Computed values

* glassy InGaZnO4, O atom (bonded to 3 In and 1 Zn; 3.40 Å from the defect) at interstitial H (charge -1; as a hydroxyl; nearest metals In at 2.5 Å, Ga at 2.6 Å, Ga at 2.7 Å, In at 2.8 Å and Ga at 2.9 Å): LAK on r2SCAN geometries (remark: such values missed their lab check; a learned potential made the glass; metals trap two of the electrons, and in HSE06 such forms are almost never as stable as charge +1) C_Q(¹⁷O) 2.69 MHz
* hafnon (HfSiO4), O vacancy defect, charge +1, spin 1/2, about Cs symmetry, nucleus: O with 1 Si at 1.61 Å and 2 Hf at 2.22 to 2.23 Å, 1.61 Å from the atom with the most spin: HSE06 (remark: this charge is never the stable one) ¹⁷O A_iso -53.1 MHz, oxygen-17 anisotropic hyperfine constant b, defined by A∥ = a + 2b -13.6 MHz, eQV_zz/h at the ¹⁷O nucleus 3.74 MHz, EFG asymmetry (Vxx − Vyy)/Vzz 0.85, local spin population from Voronoi analysis 0.085 electrons, site-projected net spin of s character (PAW sphere) 0.006 electrons
* an O vacancy in amorphous In-Ga oxide (In:Ga = 2:1), 180-atom sample no. 6, Fermi level at the conduction band minimum, against ½O2: HISS (remark: a learned potential made the glass; not checked against measurements; the highest saddle's energy is only estimated; corrected for the glass's own relaxation) E_form,min + E_mig (long-range), charge +2 4.05 eV
* Al_Si defect 0.6 Å beneath the Ni-terminated (100) surface of δ-Ni2Si, axes chosen so that b < a < c: r2SCAN+rVV10 on rescaled rev-vdW-DF2 geometries (remark: the same calculation in rev-vdW-DF2 missed its lab check on pure metals) segregation energy relative to the equivalent site 3.5 Å below the surface (negative if this site is favored) 0.29 eV
* amorphous phase of In-Ga-Zn-O with 3:1:2 cation stoichiometry, In atom (bonded to 6 O at 2.12 to 2.42 Å), melt-quench model no. 6, without defects: r2SCAN (remark: such values missed their lab check, which had only other elements; a learned potential made the glass) ¹¹⁵In NQCC (C_Q) -108 MHz, electric-field-gradient (EFG) asymmetry η 0.77
* ZrSi2 [Cmcm], Ge at the Si position, Wyckoff 4c site of Si, shortest interatomic distance 2.60 Å (to Si): r2SCAN relaxation volume V_rel calculated with a supercell of 216 lattice sites 2.4 Å3, distance from the point-defect atom to the closest silicon atom 2.64 Å, Bader charge of the Ge defect atom -0.63 e
* the gas-phase ion-pair formation e⁻ + Ru(C2H4)(CO)2 → Ru(CO)2⁻ + C2H4⁺ + e⁻: CCSD(T)//ωB97X-D3(BJ) (remark: not checked against measurements) thermodynamic threshold (T = 0 K) 10.67 eV
* reaction MoHCp(CO)3* → MoH(CO)3* + (Cp)* on Mo(110): r2SCAN+rVV10//rev-vdW-DF2 (remark: the same calculation in rev-vdW-DF2 missed its lab check; it probably has a faster way to split; only an estimate, as no saddle converged; further bonds break past the saddle) transition-state energy relative to the adsorbed reactant 2.58 eV, transition-state energy relative to the gas-phase reactant -3.40 eV
* gas-phase dissociative electron attachment e⁻ + Ge(CH2SiMe3)Cl3 → GeCl3 + CH2SiMe3⁻: B2GP-PLYP-D3(BJ)//ωB97X-D3(BJ) (remark: not checked against measurements) thermodynamic threshold (T = 0 K) 2.69 eV
* a free-standing (110) film of 8 cation layers cut from monoclinic (P21/c) HfO2, at +3% biaxial strain, bare: HSE06 on r2SCAN+rVV10 geometries (remark: not checked against measurements) E_surf (mean of both faces, relative to the equally strained crystal) 1.42 J/m2, energy with respect to strain-free monoclinic bulk (P21/c) 503.9 meV per cation, total energy of the uncleaved crystal at matching strain relative to that of undeformed monoclinic bulk (space group P21/c) 57.7 meV per cation, absolute difference in E_vac between the top and bottom surfaces 0.00 eV
* am-SiO2 with a surface concentration of 4.1 Si-CH3 moieties per nm², O atom (in C11H20O2; bonded to H and C; donating an H bond to O) of reacted 2,2,6,6-tetramethyl-3,5-heptanedione (enol) (turned into C12H23O2 (with CH3 from the slab, on Si)), at a coverage of 0.34/nm²: HSE06 ΔSCF on r2SCAN+rVV10 geometries (remark: not checked against measurements; one small patch, and a learned potential made the glass; other products may be lower) core-level O 1s binding-energy shift (relative to O bonded to H and C in gaseous Hthd) -1.00 eV
* polar orthorhombic (Pca21) Hf0.5Zr0.5O2 with Sc on 18.8% of the cation sites and compensating vacancies on 4.69% of the O sites, stress-free, one quasi-random Hf13Zr13Sc6O61 cell, uniform polarization reversal through the tetragonal structure: r2SCAN+rVV10 (remark: not checked against measurements; the polar phase is strongly distorted; a more distorted form of the stress-free polar phase is lower; the tetragonal structure is distorted; the reversed state isn't stable) barrier to reach the tetragonal phase 12.1 meV per formula unit